Calculated properties

Calculations on the reaction O-Mg(C5H5)* + H2O2 → O-Mg(OOH)* + CpH (co-reactant's ligand exchange; following O-H* + MgCp2 → O-Mg(C5H5)* + CpH; the grafted Mg is bonded to one O and one OH of the surface) on α-cristobalite SiO2(101) with a single-silanol density of 4.9 nm⁻² (1.63 nm² surface cell) with r2SCAN+rVV10 (remark: not checked against measurements) yield a reactant adsorption energy (negative if bound) of -0.97 eV, an E_rxn (non-interacting reactants to non-interacting products) of -0.25 eV, an energy of reaction with all products still adsorbed, relative to the isolated reactants of -0.99 eV and an energy of desorption of the volatile reaction product of 0.74 eV.